When a CoNiB2(0 1 0) slab (#38) (7.2 Å film) is calculated with r2SCAN meta-GGA, the density of electronic states g(E) within roughly 0.2 eV on either side of the Fermi level is 0.543 states/eV per atom.
We ran MACE-MPA-0 (machine-learned potential) on Hf3ZrN4 (#44) and found that its bulk modulus B0 is 260 GPa.
When a Ti2VC3(0 0 1) slab (#71) (9.0 Å film) is calculated with GGA-PBEsol, the surface energy is 3.77 J m-2.
We ran GGA-PBEsol on Cl substituting for Se in a sheet of NbWS3Se (25% Cl) (remark: doubtful) and found that its WF is 5.80 eV.